harmonic transition-state theory on rev-vdW-DF2 run on CCCC* + C2* formation from open-chain C6* on the Ru(10-15) slab, chain-C6: a chain of bare carbon atoms (remark: this method missed its lab check on barriers) finished: log10 of the forward rate constant in s⁻¹ (200 °C) = 4.2, log10 of the forward rate constant in s⁻¹ (300 °C) = 5.7, log10 of the forward rate constant in s⁻¹ (400 °C) = 6.9, log10 of the backward rate constant in s⁻¹ (300 °C, per site at unit coverages) = -2.3
harmonic transition-state theory on r²SCAN+rVV10//rev-vdW-DF2 run on F–H bond scission in adsorbed HF to give adatoms on oxygen-precovered Rh(111) (11.9 O atoms/nm²), slab area 1.01 × 10⁻¹⁴ cm² per cell (remark: the same calculation in rev-vdW-DF2 missed its lab check on clean surfaces' barriers; the slab's lower magnetic state isn't used) finished: log10 of the forward rate constant in s⁻¹ (200 °C) = 2.0, log10 of the forward rate constant in s⁻¹ (300 °C) = 3.7, log10 of the forward rate constant in s⁻¹ (400 °C) = 4.8, log10 of the backward rate constant in s⁻¹ (300 °C, per site at unit coverages) = 9.4, log10 of the reaction probability per collision from the gas (300 °C, if the layer doesn't block it) = -8.4
harmonic transition-state theory on optB88-vdW//rev-vdW-DF2 run on reaction MoCp(CO)2(NO)* → Mo(CO)2(NO)* + (Cp)* on Mo(321) (remark: the same calculation in rev-vdW-DF2 missed its lab check on barriers; it probably has a faster way to split; only an estimate, as no saddle converged; further bonds break past the saddle) finished: log10 of the forward rate constant in s⁻¹ (200 °C) = 1.4, log10 of the forward rate constant in s⁻¹ (300 °C) = 3.8, log10 of the forward rate constant in s⁻¹ (400 °C) = 5.5, log10 of the backward rate constant in s⁻¹ (300 °C, per site at unit coverages) = -2.9, log10 of the reaction probability per collision from the gas (300 °C) = 0.0
harmonic transition-state theory on r²SCAN+rVV10//rev-vdW-DF2 run on hydrogen loss from adsorbed CH3NH (CH3NH* → CH3N* + H*) on the Ni/Si-terminated NiSi(010) slab with bulk axes b < a < c (remark: the same calculation in rev-vdW-DF2 missed its lab check on barriers) finished: log10 of the forward rate constant in s⁻¹ (200 °C) = 3.4, log10 of the forward rate constant in s⁻¹ (300 °C) = 5.2, log10 of the forward rate constant in s⁻¹ (400 °C) = 6.4, log10 of the backward rate constant in s⁻¹ (300 °C, per site at unit coverages) = 0.8
harmonic transition-state theory on RPBE//rev-vdW-DF2 run on the reaction SiCl2I2* → SiClI2* + Cl* on Si-terminated Mo3Si(110) (remark: the barrier may be too low, as DFT didn't follow the whole path) finished: log10 of the forward rate constant in s⁻¹ (200 °C) = 7.9, log10 of the forward rate constant in s⁻¹ (300 °C) = 8.7, log10 of the forward rate constant in s⁻¹ (400 °C) = 9.2, log10 of the backward rate constant in s⁻¹ (300 °C, per site at unit coverages) = 4.0, log10 of the reaction probability per collision from the gas (300 °C) = -3.9
harmonic transition-state theory on optB88-vdW//rev-vdW-DF2 run on surface step WF6* + H* ⟶ WF5* + HF* on tetragonal WSi2(112) terminated by Si (remark: the same calculation in rev-vdW-DF2 missed its lab check on barriers; only an estimate, as no saddle converged; further bonds break past the saddle) finished: log10 of the forward rate constant in s⁻¹ (200 °C, per site at unit coverages) = -5.5, log10 of the forward rate constant in s⁻¹ (300 °C, per site at unit coverages) = -2.5, log10 of the forward rate constant in s⁻¹ (400 °C, per site at unit coverages) = -0.4, log10 of the backward rate constant in s⁻¹ (300 °C, per site at unit coverages) = 5.1
harmonic transition-state theory on rev-vdW-DF2 run on surface reaction COOH_ads → CO_ads + OH_ads at the Al/Ni-terminated (110) surface of NiAl (remark: this method missed its lab check on barriers) finished: log10 of the forward rate constant in s⁻¹ (200 °C) = 8.0, log10 of the forward rate constant in s⁻¹ (300 °C) = 8.9, log10 of the forward rate constant in s⁻¹ (400 °C) = 9.5, log10 of the backward rate constant in s⁻¹ (300 °C, per site at unit coverages) = 1.6
harmonic transition-state theory on r²SCAN+rVV10//rev-vdW-DF2 run on transfer of one hydrogen atom from adsorbed C2H5 to the Mo/N-terminated β-Mo2N(001) surface to leave adsorbed CH3CH (remark: the same calculation in rev-vdW-DF2 missed its lab check on barriers) finished: log10 of the forward rate constant in s⁻¹ (200 °C) = 7.0, log10 of the forward rate constant in s⁻¹ (300 °C) = 8.0, log10 of the forward rate constant in s⁻¹ (400 °C) = 8.7, log10 of the backward rate constant in s⁻¹ (300 °C, per site at unit coverages) = 5.8
harmonic transition-state theory on optB88-vdW//rev-vdW-DF2 run on reaction CH2CHCCH2* + O* → CH2CCHCH* + OH* on the Ir(111) surface (remark: the same calculation in rev-vdW-DF2 missed its lab check on barriers) finished: log10 of the forward rate constant in s⁻¹ (200 °C, per site at unit coverages) = -0.8, log10 of the forward rate constant in s⁻¹ (300 °C, per site at unit coverages) = 1.7, log10 of the forward rate constant in s⁻¹ (400 °C, per site at unit coverages) = 3.5, log10 of the backward rate constant in s⁻¹ (300 °C, per site at unit coverages) = 4.5
harmonic transition-state theory on RPBE//rev-vdW-DF2 run on the reaction NO* → N* + O* on Al/Sc-terminated Al3Sc(111) finished: log10 of the forward rate constant in s⁻¹ (200 °C) = 9.7, log10 of the forward rate constant in s⁻¹ (300 °C) = 10.4, log10 of the forward rate constant in s⁻¹ (400 °C) = 10.8, log10 of the backward rate constant in s⁻¹ (300 °C, per site at unit coverages) = -18.4
harmonic transition-state theory on r²SCAN+rVV10//rev-vdW-DF2 run on CH3CH(CH)NCHCNC(CH2)CH2* dissociation to CH3CH(C)NCHCNC(CH2)CH2* + H* at the (111) surface of nickel (remark: the same calculation in rev-vdW-DF2 missed its lab check on barriers; its magnetic state may differ from rev-vdW-DF2's) finished: log10 of the forward rate constant in s⁻¹ (200 °C) = 6.0, log10 of the forward rate constant in s⁻¹ (300 °C) = 7.2, log10 of the forward rate constant in s⁻¹ (400 °C) = 8.1, log10 of the backward rate constant in s⁻¹ (300 °C, per site at unit coverages) = 7.1
harmonic transition-state theory on r²SCAN+rVV10//rev-vdW-DF2 run on the reaction Ir(acac)(CO)2* + H* → Ir(CO)2* + Hacac* on Si-terminated IrSi(011) (axes b < a < c), Hacac: acetylacetone (enol), acac: acetylacetonate (remark: the same calculation in rev-vdW-DF2 missed its lab check on barriers; only an estimate, as no saddle converged) finished: log10 of the forward rate constant in s⁻¹ (200 °C, per site at unit coverages) = -1.6, log10 of the forward rate constant in s⁻¹ (300 °C, per site at unit coverages) = 1.1, log10 of the forward rate constant in s⁻¹ (400 °C, per site at unit coverages) = 3.0, log10 of the backward rate constant in s⁻¹ (300 °C, per site at unit coverages) = -4.7
harmonic transition-state theory on rev-vdW-DF2 run on elementary step Al(CH3)3F* + * → Al(CH3)3* + F* on Al3Ta(110) with Al termination (remark: this method missed its lab check on barriers; only an estimate, as no saddle converged) finished: log10 of the forward rate constant in s⁻¹ (200 °C) = 5.7, log10 of the forward rate constant in s⁻¹ (300 °C) = 6.9, log10 of the forward rate constant in s⁻¹ (400 °C) = 7.8, log10 of the backward rate constant in s⁻¹ (300 °C, per site at unit coverages) = 8.2
harmonic transition-state theory on optB88-vdW//rev-vdW-DF2 run on the reaction TiN* → Ti* + N* on N/Ti-terminated TiN(100) (remark: the same calculation in rev-vdW-DF2 missed its lab check on barriers) finished: log10 of the forward rate constant in s⁻¹ (200 °C) = -21.1, log10 of the forward rate constant in s⁻¹ (300 °C) = -15.2, log10 of the forward rate constant in s⁻¹ (400 °C) = -11.1, log10 of the backward rate constant in s⁻¹ (300 °C, per site at unit coverages) = 11.6
harmonic transition-state theory on rev-vdW-DF2 run on elementary step Si3H8* + Br* → SiH3SiH2SiH2* + HBr* on C49-phase TiSi2(021) with Si termination (axis order a < c < b) (remark: this method missed its lab check on barriers; an adsorbate has partly split) finished: log10 of the forward rate constant in s⁻¹ (200 °C, per site at unit coverages) = 0.1, log10 of the forward rate constant in s⁻¹ (300 °C, per site at unit coverages) = 2.6, log10 of the forward rate constant in s⁻¹ (400 °C, per site at unit coverages) = 4.2
harmonic transition-state theory on r²SCAN+rVV10//rev-vdW-DF2 run on elementary step N(CH3)2* + * → CH3NCH2* + H* on CoSi2(111) with Si termination (remark: the same calculation in rev-vdW-DF2 missed its lab check on barriers) finished: log10 of the forward rate constant in s⁻¹ (200 °C) = 1.1, log10 of the forward rate constant in s⁻¹ (300 °C) = 3.3, log10 of the forward rate constant in s⁻¹ (400 °C) = 4.9, log10 of the backward rate constant in s⁻¹ (300 °C, per site at unit coverages) = 4.3
harmonic transition-state theory on RPBE//rev-vdW-DF2 run on AlBrI3_ad → AlBrI2_ad + I_ad on Al-terminated γ-TiAl (110) finished: log10 of the forward rate constant in s⁻¹ (200 °C) = 12.2, log10 of the forward rate constant in s⁻¹ (300 °C) = 12.2, log10 of the forward rate constant in s⁻¹ (400 °C) = 12.2, log10 of the backward rate constant in s⁻¹ (300 °C, per site at unit coverages) = 2.7
harmonic transition-state theory on r²SCAN+rVV10//rev-vdW-DF2 run on conversion of RuF5* + SiI3* to RuF4* + SiFI3* on the Ru/Si-terminated (110) slab of RuSi in its CsCl-type phase (remark: the same calculation in rev-vdW-DF2 missed its lab check on barriers; only an estimate, as no saddle converged; further bonds break past the saddle) finished: log10 of the forward rate constant in s⁻¹ (200 °C, per site at unit coverages) = 2.5, log10 of the forward rate constant in s⁻¹ (300 °C, per site at unit coverages) = 3.8, log10 of the forward rate constant in s⁻¹ (400 °C, per site at unit coverages) = 4.8, log10 of the backward rate constant in s⁻¹ (300 °C, per site at unit coverages) = 12.0
harmonic transition-state theory on optB88-vdW//rev-vdW-DF2 run on the reaction cyclo[C(O)CH2CHCHCHCH2CH2CH]* + O* → cyclo[C(O)CH2CHCHCHCHCH2CH]* + OH* on Cu(111) (remark: the same calculation in rev-vdW-DF2 missed its lab check on barriers) finished: log10 of the forward rate constant in s⁻¹ (200 °C, per site at unit coverages) = 8.5, log10 of the forward rate constant in s⁻¹ (300 °C, per site at unit coverages) = 9.3, log10 of the forward rate constant in s⁻¹ (400 °C, per site at unit coverages) = 9.9, log10 of the backward rate constant in s⁻¹ (300 °C, per site at unit coverages) = 5.9
harmonic transition-state theory on optB88-vdW//rev-vdW-DF2 run on decomposition of adsorbed AlCl3 to adsorbed AlCl2 and adsorbed Cl on aluminum-terminated θ-CuAl2(001) with 21.9 preadsorbed copper atoms per square nanometer, slab area 1.46 × 10⁻¹⁴ cm² per cell (remark: the same calculation in rev-vdW-DF2 missed its lab check on clean surfaces' barriers; the surface itself rearranges; the layer rearranges into a lower form than its reference; an adsorbed state may be short-lived; the layer has a lower arrangement that the search missed; the barrier may be too high, as the path starts above the reactants' lowest state; the saddle has no imaginary mode on a rigid slab; counts from the reactant's rearranged layer; the top may be too high, as its layer is in a higher form than the reactant's; the layer is metastable; the saddle is mainly another motion than the bond's breaking; may be too fast, as any rise to the separated fragments isn't counted) finished: log10 of the forward rate constant in s⁻¹ (200 °C) = 1.3, log10 of the forward rate constant in s⁻¹ (300 °C) = 3.3, log10 of the forward rate constant in s⁻¹ (400 °C) = 4.6
harmonic transition-state theory on r²SCAN+rVV10//rev-vdW-DF2 run on H2O(a) + O(a) → 2 OH(a) step on the RhAl(110) slab with both Al and Rh in the terminating layer (remark: the same calculation in rev-vdW-DF2 missed its lab check on barriers) finished: log10 of the forward rate constant in s⁻¹ (200 °C, per site at unit coverages) = 9.3, log10 of the forward rate constant in s⁻¹ (300 °C, per site at unit coverages) = 9.7, log10 of the forward rate constant in s⁻¹ (400 °C, per site at unit coverages) = 10.0, log10 of the backward rate constant in s⁻¹ (300 °C, per site at unit coverages) = 7.3
harmonic transition-state theory on r²SCAN+rVV10//rev-vdW-DF2 run on reaction NH2* + O* → NH* + OH* on the W(110) surface (remark: the same calculation in rev-vdW-DF2 missed its lab check on barriers) finished: log10 of the forward rate constant in s⁻¹ (200 °C, per site at unit coverages) = 2.7, log10 of the forward rate constant in s⁻¹ (300 °C, per site at unit coverages) = 4.5, log10 of the forward rate constant in s⁻¹ (400 °C, per site at unit coverages) = 5.8, log10 of the backward rate constant in s⁻¹ (300 °C, per site at unit coverages) = 6.1
harmonic transition-state theory on rev-vdW-DF2 run on decomposition of adsorbed CCN to adsorbed CN and adsorbed atomic carbon on Si-terminated NiSi2(111) (remark: this method missed its lab check on barriers) finished: log10 of the forward rate constant in s⁻¹ (200 °C) = -6.9, log10 of the forward rate constant in s⁻¹ (300 °C) = -3.2, log10 of the forward rate constant in s⁻¹ (400 °C) = -0.6, log10 of the backward rate constant in s⁻¹ (300 °C, per site at unit coverages) = 5.4
harmonic transition-state theory on rev-vdW-DF2 run on CH3CCH2* dissociation to CH3CCH* + H* on the CoSi(100) surface exposing both Co and Si (remark: this method missed its lab check on barriers) finished: log10 of the forward rate constant in s⁻¹ (200 °C) = 2.7, log10 of the forward rate constant in s⁻¹ (300 °C) = 4.5, log10 of the forward rate constant in s⁻¹ (400 °C) = 5.8, log10 of the backward rate constant in s⁻¹ (300 °C, per site at unit coverages) = 9.5
harmonic transition-state theory on optB88-vdW//rev-vdW-DF2 run on the reaction MoH2* + H* → MoH* + H2* on Si-terminated tetragonal MoSi2(112) (remark: the same calculation in rev-vdW-DF2 missed its lab check on barriers; probably too high; only an estimate, as no saddle converged) finished: log10 of the forward rate constant in s⁻¹ (200 °C, per site at unit coverages) = 6.2, log10 of the forward rate constant in s⁻¹ (300 °C, per site at unit coverages) = 8.0, log10 of the forward rate constant in s⁻¹ (400 °C, per site at unit coverages) = 9.3, log10 of the backward rate constant in s⁻¹ (300 °C, per site at unit coverages) = 12.4
harmonic transition-state theory on rev-vdW-DF2 run on reaction Ta(N(CH3)2)5(NH)* → Ta(N(CH3)2)4(NH)* + N(CH3)2* on N-terminated ε-TaN(10-11) (remark: this method missed its lab check on barriers) finished: log10 of the forward rate constant in s⁻¹ (200 °C) = 6.6, log10 of the forward rate constant in s⁻¹ (300 °C) = 7.8, log10 of the forward rate constant in s⁻¹ (400 °C) = 8.6, log10 of the backward rate constant in s⁻¹ (300 °C, per site at unit coverages) = -19.1
harmonic transition-state theory on rev-vdW-DF2 run on decomposition SiF4* → SiF3* + F* over Ni-terminated δ-Ni2Si(100), indexed with b < a < c (remark: this method missed its lab check on barriers) finished: log10 of the forward rate constant in s⁻¹ (200 °C) = 2.8, log10 of the forward rate constant in s⁻¹ (300 °C) = 4.4, log10 of the forward rate constant in s⁻¹ (400 °C) = 5.5, log10 of the backward rate constant in s⁻¹ (300 °C, per site at unit coverages) = 3.2, log10 of the reaction probability per collision from the gas (300 °C) = -8.5
harmonic transition-state theory on r²SCAN+rVV10//rev-vdW-DF2 run on SiHN(CH3)2* → N(CH3)2* + SiH* reaction on silicon-terminated PtSi(011) (axes b < a < c) (remark: the same calculation in rev-vdW-DF2 missed its lab check on barriers) finished: log10 of the forward rate constant in s⁻¹ (200 °C) = 6.2, log10 of the forward rate constant in s⁻¹ (300 °C) = 7.5, log10 of the forward rate constant in s⁻¹ (400 °C) = 8.3, log10 of the backward rate constant in s⁻¹ (300 °C, per site at unit coverages) = 7.1